Calculations on tetragonal TiTaW2Mo4 (No. 123) with AM05 yield an energy of formation of -0.13 eV/atom.
Calculations on cubic PtAlPb (No. 216) with PET-OMAD-S (machine-learned potential) yield an energy of formation of -0.34 eV/atom.
Calculations on rhombohedral Lu4SiGe3O14 (No. 166) with r2SCAN+D3(BJ) yield an energy of formation of -3.03 eV/atom.
With HSE06, we obtain for HfGeS (P4/nmm) (remark: doubtful: it includes the strain energy of another functional's geometry) an energy of formation of -1.18 eV/atom.
Calculations on Zr2SSe3 (C2/m) with r2SCAN+rVV10 yield an energy of formation of -1.65 eV/atom.
With GGA-PBEsol, we obtain for Ba2GaNbO6 (Fm-3m) an energy of formation of -2.82 eV/atom.
Calculations on orthorhombic Na7LiO4 (No. 44) with GGA-PBEsol yield an energy of formation of -1.23 eV/atom.
With LAK, we obtain for Cd2SrBr6 (P-62m) (remark: doubtful: it includes the strain energy of another functional's geometry) an energy of formation of -1.52 eV/atom.
Calculations on monoclinic BiSb3S4Se2 (No. 8) with r2SCAN+D3(BJ) yield an energy of formation of -0.35 eV/atom.
With PBEsol+D3(BJ), we obtain for Li4Mg3ZnAs4 (P-43m) (remark: doubtful: it includes the strain energy of another functional's geometry) an energy of formation of -0.67 eV/atom.
Calculations on tetragonal LaCoAl5 (No. 123) with AM05 yield an energy of formation of -0.36 eV/atom.
With vdW-DF-C09, we obtain for FeSeS (Pmn21) an energy of formation of -0.60 eV/atom.
With r²SCAN, we obtain for orthorhombic C3Si (No. 51) an energy of formation of 0.40 eV/atom.
Calculations on tetragonal MgY4Ga3 (No. 123) with HSE06 (remark: doubtful: it includes the strain energy of another functional's geometry) yield an energy of formation of -0.55 eV/atom.
With r²SCAN, we obtain for Sr2PdSe (R-3m) an energy of formation of -1.36 eV/atom.
With MACE-MPA-0+D3(BJ) (machine-learned potential), we obtain for Sc2Al2GeO8 (C2/m) an energy of formation of -3.03 eV/atom.
With r2SCAN+rVV10, we obtain for InHBr2 (P63/mmc) an energy of formation of -0.47 eV/atom.
With LAK, we obtain for tetragonal Cs2ZnF4 (No. 139) (remark: doubtful: it includes the strain energy of another functional's geometry) an energy of formation of -2.97 eV/atom.
Calculations on rhombohedral SnHg3ZnS5 (No. 160) with GGA-PBEsol yield an energy of formation of -0.28 eV/atom.
Calculations on TaMoN (P4/nmm) with optB88-vdW yield an energy of formation of -0.89 eV/atom.
With HSE06, we obtain for tetragonal Ag3Zn (No. 139) an energy of formation of -0.03 eV/atom.
With MACE-MPA-0 (machine-learned potential), we obtain for tetragonal MgHfZn (No. 129) (remark: doubtful: it relaxed to a cell whose proportions differ from the given one's by over 8%) an energy of formation of -0.13 eV/atom.
With PET-OMat-S (machine-learned potential), we obtain for tetragonal Zr2Ni2AlSb (No. 122) an energy of formation of -0.68 eV/atom.
With SG4, we obtain for tetragonal Mg2SiGeBi4 (No. 82) an energy of formation of 0.18 eV/atom.